crystal	symmetry	case	theory	remark	result
YPd₂Sn	No. 225	under 7.5 GPa pressure	DFT-PBEsol	without LO-TO splitting	highest zone-center phonon 192 cm⁻¹
Hf₄Si₃Ge	No. 6	-	PET-MAD-S 1.6 (machine-learned potential)	-	shear modulus (Hill average) 81.35 GPa; Young's modulus (Hill average) 203.9 GPa; highest zone-centre vibration of the computed cell 407.2 cm⁻¹; energy of mixing from HfGe and HfSi in the Pnma structure 6.343 meV/atom; Poisson's ratio (Hill average) 0.253; longitudinal speed of sound in a polycrystal 4.840 km/s
SrPdAg₄	No. 187	-	DFT-r2SCAN	-	volume 20.8 Å³ per atom
Al₄NAs₂Sb	No. 82	in the unit cell of Ga₄NAs₂Sb	DFT-r2SCAN	without LO-TO splitting	highest zone-center phonon 543 cm⁻¹
TiNbRu₆	No. 123	-	DFT-PBEsol	-	formation energy -0.15 eV per atom
HfZrO	No. 156	-	DFT-r2SCAN	-	lowest optical phonon at the zone centre (negative if imaginary) 111.0 cm⁻¹
Sc₂SnSiO₇	No. 8	-	DFT-PBEsol	-	volume 12.8 Å³ per atom
AgPb₂Br₅	No. 15	under 1.5 GPa pressure	DFT-PBEsol	-	lowest optical phonon at the zone centre (negative if imaginary) 19.77 cm⁻¹; mean electronic relative permittivity 6.829; long-wavelength refractive index (mean over directions) 2.613
Mg₅CdS₂Se₂Te₂	No. 1	-	DFT-HSE06	-	volume 27.6 Å³ per atom
TlAgTe	No. 187	-	PET-MAD-S 1.6 (machine-learned potential)	-	lowest optical phonon at the zone centre (negative if imaginary) 24.58 cm⁻¹
tripotassium antimonide	No. 194	-	PET-OMAD-S (machine-learned potential)	without LO-TO splitting	highest zone-center phonon 130 cm⁻¹
Cs2K2Cd4AsP3	Cm	at 2 GPa	CHGNet 0.3.0 (machine-learned potential)	-	volume 29.1 Å³ per atom
K₂ZnGeCl₆	No. 146	-	DFT-HSE06	without LO-TO splitting	highest zone-center phonon 344 cm⁻¹
ZrPtGa	No. 194	-	DFT-r2SCAN	-	formation energy -1.00 eV per atom
Sr₂OPo	No. 129	strained +3% in shear between [001] and [110]	DFT-HSE06	-	calculated smallest direct gap 2.613 eV
HfZr₂CN₂	No. 71	-	r²SCAN+SOC	-	density of states within about 0.2 eV of the Fermi level 0.256 states/eV per atom